{"formula": "cubic NaCl(110)/tetragonal Bi₂O₂Se(112) junction, coincidence cell 3", "xc": "r2SCAN+rVV10 with HSE06 band edges", "barrier height for holes going from NaCl to Bi₂O₂Se [eV]": -1.98, "barrier height for electrons going from Bi₂O₂Se to NaCl [eV]": 3.76}
{"formula": "Ga₂NTa₄", "sg": "P4/mmm", "xc": "DFT (r2SCAN)", "total magnetic moment per atom [μB per atom]": 0.00}
{"formula": "hexagonal BN(0001)/tetragonal SrAu₂O₄(112) junction, coincidence cell 2", "xc": "r2SCAN+rVV10 with HSE06 band edges", "barrier height for holes going from BN to SrAu₂O₄ [eV]": 0.902, "barrier height for electrons going from SrAu₂O₄ to BN [eV]": 3.29}
{"formula": "cubic ZnTe(110)/orthorhombic CsS(101) stack", "xc": "r2SCAN+rVV10", "interfacial work of separation [J/m2]": 0.420, "d_min (film–substrate) [Å]": 2.31, "interface dipole potential step ΔV [eV]": 2.12}